SiO2(101) surface (α-cristobalite) bearing 4.9 OH/nm² as single silanols, reaction O-H* + SiMe3(OMe) + H2O → O-SiMe3* + MeOH + H2O (first ligand exchange), in-plane supercell area 1.63 nm² / r2SCAN+rVV10 / Bader charge of reacting Si (TS) 3.03 e